DFT results

transition-state theory on r2SCAN+rVV10 run on a-Al2O3 slab with 7.2 surface OH per nm², reaction [C5H7O2]* + Mo(C6H6)2 → [C5H7O2]Mo(C6H6)* + C6H6 at a full inhibitor layer of acetylacetone (enol) (bound by Hacac + OH* → C5H7O2* + H2O; 3.6 per nm²), at a gas pressure of 10 Pa, in a 1.11 nm² simulation cell (remark: not checked against measurements; a structure isn't fully relaxed; from a constrained structure, not a true saddle; one patch of a glass that a learned potential made; the slab has a lower form; the top may be a constrained point on the way into the layer; the true top may be higher; with estimated vibrations) finished: log10(r_net / s⁻¹) per site at 150 °C, competing reactions neglected = -15.2, log10(r_net / s⁻¹) per site at 250 °C, competing reactions neglected = -12.1, log10(r_net / s⁻¹) per site at 350 °C, competing reactions neglected = -10.0
r2SCAN+rVV10 run on clean Ru(0001), reaction Ta(NtBu)(NMe2)3 → Ta(NtBu)(NMe2)2* + NMe2* (Ta(NtBu)(NMe2)3 = (tert-butylimido)tris(dimethylamido)tantalum) at a full inhibitor layer of aniline (bound by aniline → C6H6N* + ½ H2; 1.9 per nm²), less one molecule per cell,, simulation cell cross-section 1.57 nm² finished: reacting Ta···N separation at the transition state = 2.61 Å, reacting Ta···Ru separation at the transition state = 2.65 Å, reacting N···Ru separation at the transition state = 2.19 Å
harmonic transition-state theory on rev-vdW-DF2 run on the reaction NH3* + O* → NH2* + OH* on Si-terminated C49-TiSi2(021) (axes a < c < b) (remark: this method missed its lab check on barriers) finished: log10 of the forward rate constant in s⁻¹ at 200 °C, per site at unit coverages = 10.8, log10 of the forward rate constant in s⁻¹ at 300 °C, per site at unit coverages = 11.1, log10 of the forward rate constant in s⁻¹ at 400 °C, per site at unit coverages = 11.3, base-10 logarithm of the per-site reverse rate constant in s⁻¹ at 300 °C and unit coverages = 5.5
RPBE//rev-vdW-DF2 run on dissociation of adsorbed CH2CH into C2H2* and H* on Si-terminated t-MoSi2(112) (tetragonal) (remark: not checked against measurements) finished: energy of reaction with all species adsorbed separately = 0.24 eV
DFT-r2SCAN run on (21-30)-oriented 180° domain wall in AlN with the wurtzite structure, an IDB* broken by a kink at every 2.5 cells, which steps forward by shifting these kinks along, with both directions across the polar axis strained by +3% (remark: not checked against measurements) finished: domain wall energy = 239 mJ/m², ΔE‡ for a one-step displacement of the whole domain wall, per wall area = 146.8 mJ/m², change in polarization across the domain wall = 241.9 μC/cm2
DFT-HSE06 run on interstitial O in amorphous In-Ga-Zn-O with an In:Ga:Zn atomic ratio of 5:1:6, at a site where it rests at charge 0 as a peroxide ion, with O bonded to In at 2.17 Å, Zn at 2.21 Å, In at 2.55 Å, and O bonded to In at 2.13 Å, In at 2.38 Å, In at 2.41 Å, Fermi level at the conduction band minimum, against ½O2 (remark: a learned potential made the glass; not checked against measurements, and a related check on crystals missed; a single hole may be bound too weakly; one site in one model) finished: formation energy in charge state -1 = 0.42 eV
ωB97M-V//ωB97X-D3(BJ) run on dipolar dissociation (DD) channel e⁻ + SiF2(NCO) → F⁻ + [SiF(NCO)]⁺ + e⁻ (gas phase) (remark: not checked against measurements) finished: Eth (thermochemical, 0 K) = 10.95 eV
HSE06 on r2SCAN geometries run on amorphous InGaZnO4 of low density (5.24 g/cm³), Ga atom (bonded to 4 O; 3.61 Å from the defect) at an O vacancy (charge 0; the missing O was bonded to 2 In and 1 Zn; nearest metals In at 1.8 Å, Zn at 2.1 Å, In at 2.5 Å, Ga at 3.1 Å and Ga at 3.6 Å) (remark: such values missed their lab check; a learned potential made the glass) finished: nuclear quadrupole coupling constant C_Q of ⁷¹Ga = 19.0 MHz
DFT-r2SCAN run on single interstitial Co atom in a-SiOCN:H with 11% H, net charge +2, Fermi energy at midgap, cell average over ground-state sites (remark: not checked against measurements; the glass is a bond-switching model) finished: insertion energy relative to bulk Co = 4.26 eV, solution energy (atomic Co reference) = -0.37 eV
r2SCAN+rVV10 run on densified a-SiO2, one Kr atom, lowest-energy solute site in one amorphous cell, centred 2.95 Å from the nearest atom of the solute-free host, minimum solute–host separation r(Kr–O) = 3.03 Å (remark: not checked against measurements; the glass is a bond-switching model) finished: dissolution energy (referenced to the free gas, negative if favorable) = -0.05 eV, zero-point energy (ZPE) contribution to the energy of solution = 0.01 eV
ωB97X-D3(BJ) run on gaseous PdOBr, name: bromooxopalladium finished: harmonic frequency 1 of 4 (lowest to highest) = 97 cm⁻¹, harmonic frequency 2 of 4 (lowest to highest) = 97 cm⁻¹, harmonic frequency 3 of 4 (lowest to highest) = 276 cm⁻¹, harmonic frequency 4 of 4 (lowest to highest) = 737 cm⁻¹
r2SCAN ΔSCF on r2SCAN+rVV10 geometries run on Mo(110) with half a monolayer of O adsorbed at three-fold hollows in a (2×1) pattern, C atom (in C2H5O; bonded to 2 H, O and C) of reacted Si(OEt)4 (split into C6H15O3Si (on Mo and O) and C2H5O (on Mo)), surface concentration Γ = 0.89 nm⁻² (remark: not checked against measurements; other products may be lower) finished: core-level C 1s binding-energy shift (relative to C bonded to 2 H, O and C in gaseous Si(OEt)4, after adding the adsorbate-free surface's work function) = -0.76 eV, initial-state part of the C 1s shift (relative to C bonded to 2 H, O and C in gaseous Si(OEt)4, after adding the adsorbate-free surface's work function) = 1.48 eV, final-state (screening) part of the C 1s shift (relative to C bonded to 2 H, O and C in gaseous Si(OEt)4, after adding the adsorbate-free surface's work function) = -2.24 eV